DFT results

PBEsol gives Sn2Rh2Sr (space group P4/nmm, no. 129) an average volume per atom of 21.7 Å³ per atom. r2SCAN gives Mg5SSe4 (space group Immm) an average volume per atom of 19.9 Å³ per atom.